Computed values

- ZrVCN in P4mm: optB88-vdW E<sub>f</sub> -1.2 eV per atom